First-principles data

Compound	Symmetry	System	Method	Remark	Result
cubic hafnium silicate	F-43m	fixed GeSiO4 cell	DFT-PBE	doubtful	mean distance d_avg of the 4 nearest atoms from the Hf site 1.826 Å
rhombohedral lithium nitrate	R-3c	-	HSE06@PBE	-	computed smallest valence-to-conduction band gap at the same k-point 5.585 eV